Calculated properties

Task: estimate the r²SCAN with spin–orbit coupling result for C12OBr10 (P-1).
Answer: SOC-induced valence-band spin splitting 0.00 meV, VB spin-splitting coefficient α 0.00 eV Å, energy separation of the spin-split conduction bands 0.00 meV and SOC-induced spin-splitting parameter α (conduction band) 0.00 eV Å

Task: estimate the r²SCAN with spin–orbit coupling result for Na3Pa2TaN6 (C2/m).
Answer: SOC-induced valence-band spin splitting 0.00 meV, VB spin-splitting coefficient α 0.00 eV Å, energy separation of the spin-split conduction bands 0.00 meV and SOC-induced spin-splitting parameter α (conduction band) 0.00 eV Å

Q: What does r²SCAN with spin–orbit coupling give for Sn3GeS4 (Pm)?
A: The SOC-induced valence-band spin splitting is 3 meV and the energy separation of the spin-split conduction bands is 44 meV.

Q: What does r²SCAN with spin–orbit coupling give for orthorhombic TaIBr₃ (Immm)?
A: The SOC-induced valence-band spin splitting is 0.00 meV, the VB spin-splitting coefficient α is 0.00 eV Å, the energy separation of the spin-split conduction bands is 0.00 meV and the SOC-induced spin-splitting parameter α (conduction band) is 0.00 eV Å.

Task: estimate the r²SCAN with spin–orbit coupling result for monoclinic C₃H₂AgN₃O₃ (P2₁/c).
Answer: SOC-induced valence-band spin splitting 0.00 meV, VB spin-splitting coefficient α 0.00 eV Å, energy separation of the spin-split conduction bands 0.00 meV and SOC-induced spin-splitting parameter α (conduction band) 0.00 eV Å

Q: What does r²SCAN with spin–orbit coupling give for C8H8Ag2N6O7S (Cc)?
A: The SOC-induced valence-band spin splitting is 8 meV and the energy separation of the spin-split conduction bands is 4 meV.

Task: estimate the r²SCAN with spin–orbit coupling result for monoclinic SnF₂ (tin(II) fluoride) (Cc).
Answer: SOC-induced valence-band spin splitting 1 meV, VB spin-splitting coefficient α 0.07 eV Å, energy separation of the spin-split conduction bands 3 meV and SOC-induced spin-splitting parameter α (conduction band) 0.17 eV Å

Q: What does r²SCAN with spin–orbit coupling give for hexagonal GaBa₃N₃ (P6₃/m)?
A: The SOC-induced valence-band spin splitting is 0.00 meV, the VB spin-splitting coefficient α is 0.00 eV Å, the energy separation of the spin-split conduction bands is 0.00 meV and the SOC-induced spin-splitting parameter α (conduction band) is 0.00 eV Å.

Q: What does r²SCAN with spin–orbit coupling give for orthorhombic Rb₂SbF₅ (rubidium pentafluoroantimonate) (Cmcm)?
A: The SOC-induced valence-band spin splitting is 0.00 meV, the VB spin-splitting coefficient α is 0.00 eV Å, the energy separation of the spin-split conduction bands is 0.00 meV and the SOC-induced spin-splitting parameter α (conduction band) is 0.00 eV Å.

Task: estimate the r²SCAN with spin–orbit coupling result for orthorhombic SnRb₂Br₄ (Cmmm).
Answer: SOC-induced valence-band spin splitting 0.00 meV, VB spin-splitting coefficient α 0.00 eV Å, energy separation of the spin-split conduction bands 0.00 meV and SOC-induced spin-splitting parameter α (conduction band) 0.00 eV Å

Task: estimate the r²SCAN with spin–orbit coupling result for tetragonal ordered Mg₀.₅Zn₀.₅O (I4̄2d).
Answer: SOC-induced valence-band spin splitting 0.00 meV and energy separation of the spin-split conduction bands 0.00 meV

Q: What does r²SCAN with spin–orbit coupling give for orthorhombic BiAgOS (Pcca)?
A: The SOC-induced valence-band spin splitting is 0.00 meV, the VB spin-splitting coefficient α is 0.00 eV Å, the energy separation of the spin-split conduction bands is 0.00 meV and the SOC-induced spin-splitting parameter α (conduction band) is 0.00 eV Å.

Task: estimate the r²SCAN with spin–orbit coupling result for orthorhombic C₄H₆N₈O₄ (Fdd2).
Answer: SOC-induced valence-band spin splitting 0.00 meV and energy separation of the spin-split conduction bands 0.00 meV

Q: What does r²SCAN with spin–orbit coupling give for monoclinic Sn₂KRb₂Cl₇ (C2/m)?
A: The SOC-induced valence-band spin splitting is 0.00 meV, the VB spin-splitting coefficient α is 0.00 eV Å, the energy separation of the spin-split conduction bands is 0.00 meV and the SOC-induced spin-splitting parameter α (conduction band) is 0.00 eV Å.

Q: What does r²SCAN with spin–orbit coupling give for tetragonal PbAgOBr (P4/nmm)?
A: The SOC-induced valence-band spin splitting is 0.00 meV, the VB spin-splitting coefficient α is 0.00 eV Å, the energy separation of the spin-split conduction bands is 0.00 meV and the SOC-induced spin-splitting parameter α (conduction band) is 0.00 eV Å.

Task: estimate the r²SCAN with spin–orbit coupling result for tetragonal Al₂CO (aluminum monoxycarbide) (I4̄2d).
Answer: SOC-induced valence-band spin splitting 1 meV and energy separation of the spin-split conduction bands 0.00 meV